{"formula": "gaseous WF4(OH)⁻", "case": "triplet, anion of: tetrafluoro(hydroxo)tungsten", "xc": "PBE0-D3(BJ)//ωB97X-D3(BJ)", "remark": "the singlet is spin-contaminated, so the true gap may differ much; a ground state's spin is unsure", "Eel(S = 0) − Eel(S = 1) [eV]": 0.15}
{"formula": "amorphous SiO2 with 4.1 OH per nm²", "case": "dimethylbis(methylcyclopentadienyl)hafnium adsorbed on a full inhibitor layer of (dimethylamino)trimethylsilane (bound by SiMe3(NMe2) + H* → SiC3H9* + C2H7N; 2.8 per nm²), 1.45 nm² cell", "xc": "r2SCAN+rVV10", "remark": "one patch of a glass that a learned potential made; the slab has a lower form", "minimum molecule–inhibitor H–H distance [Å]": 2.22, "h(Hf) of the precursor above the uppermost heavy atom of the unperturbed layer [Å]": 2.8, "sum of the Bader net atomic charges over the adsorbed molecule [e]": 0.00}
{"formula": "amorphous Al2O3", "case": "reaction Al-O + HF → Al-F + H-O of one molecule with one Al-O bond, at one 1.85 Å bond picked for a low transition state, with the attacked Al bonded to 5 O, and the leaving O to 3 Al at angles of 92° and 145° to the bond", "xc": "PBE0-D3(BJ) on r2SCAN+rVV10 geometries", "remark": "a learned potential made the glass", "calculated band gap at Γ of the host cell before the molecule is added [eV]": 6.40, "calculated reactant-state energy gap of the cell at the Gamma point (molecule alongside) [eV]": 6.45}
{"formula": "Al(CH2CHCH2)(CH3)2(a) → Al(CH2CHCH2)(CH3)(a) + CH3(a), NiAl(110), Al/Ni termination", "xc": "RPBE//rev-vdW-DF2", "forward activation barrier from the adsorbed reactant [eV]": 0.49, "apparent activation energy relative to the gas-phase reactant [eV]": 0.51}
{"formula": "gaseous InMe3⁺", "case": "doublet, cation of: trimethylindium (TMIn)", "xc": "ωB97X-D3(BJ)", "q_Hirshfeld(In) [e]": 0.81, "lowest Hirshfeld charge on a single methyl ligand [e]": -0.01, "maximum Hirshfeld charge on a single methyl ligand [e]": 0.22, "Hirshfeld atomic spin population of indium": 0.14, "lowest spin population on any one methyl ligand from Hirshfeld analysis": 0.04, "maximum Hirshfeld spin population on a single CH3 ligand": 0.78}
{"formula": "Si(100)-(2×1), with one H on each dimer atom", "case": "N atom (in FN; bonded to F, and to 2 Si of the surface) of reacted NF3 (split into FN (on Si) and 2 × F (on Si)), coverage 0.85 per nm²", "xc": "PBEsol ΔSCF on r2SCAN+rVV10 geometries", "remark": "other products may be lower; less sure, as electrons probably drifted into a level that the hole pulls down", "N 1s core-level binding energy (CLBE, from the surface's pre-adsorption vacuum level, aligned to one measured peak) [eV]": 403.79}
{"formula": "SiCl2OCH3(ads) → SiClOCH3(ads) + Cl(ads) on Si-terminated TaSi2(10-12)", "xc": "optB88-vdW//rev-vdW-DF2", "remark": "the same calculation in rev-vdW-DF2 missed its lab check; the surface itself rearranges", "forward activation barrier from the adsorbed reactant [eV]": 0.41}
{"formula": "amorphous In-Ga-Zn oxide (In:Ga:Zn = 3:1:2)", "case": "In atom (neighbours O at 2.06, 2.08, 2.08, 2.19 and 2.52 Å; nearest metal In at 3.01 Å; 2.3 Å from the defect) at an O vacancy (charge +2; the missing O was bonded to 1 In and 3 Zn; nearest metals Zn at 2.2 Å, In at 2.3 Å, Zn at 2.5 Å, Zn at 2.5 Å and Zn at 3.4 Å)", "xc": "r2SCAN ΔSCF", "remark": "not checked against measurements; a learned potential made the glass; without the cell's charged background, about 0.2 eV higher per unit of positive charge", "In 3d chemical shift in binding energy, referenced to the average of all In sites in the defect-free film [eV]": 0.73}